Calculated properties

Pa2SnN2 in I4/mmm / DFT-r2SCAN / calculated band gap: 0.00 eV
Li₂CaAg₄ in No. 139 / DFT-r2SCAN / resistivity at 300 K: 8.1 μΩ cm
KGaAl₂SnP₄ in No. 186 / r2SCAN+rVV10 / density: 3.26 g/cm³ / energy above competing phases: 43 meV/atom / cohesive energy: 3.78 eV/atom
weissbergite (thallium antimony sulfide) in No. 2 / DFT-r2SCAN / bulk modulus: 20 GPa